Simulation summary

thermal ALD of RuSi on Ru/Si-terminated CsCl-type RuSi(110) from Ru(dmbd)(CO)3, then SiH4, then H2, doses: 10 Pa for 2 s then 100 Pa for 10 s then 100 Pa for 10 s, with 5 s purges, dmbd: 2,3-dimethylbutadiene by a mean-field microkinetic model on r²SCAN+rVV10//rev-vdW-DF2 (worse than guessing on published processes) (remark: this model missed its lab check; growth from the precursor alone may be false; the model has no sink for the precursor's carbon, so any that stays limits growth; no growth of RuSi; that may be false, as this functional puts deposition too far uphill) → net areal density of Ru atoms added per cycle at 200 °C 0.00 atoms/nm², net areal density of Si atoms added per cycle at 200 °C 0.00 atoms/nm²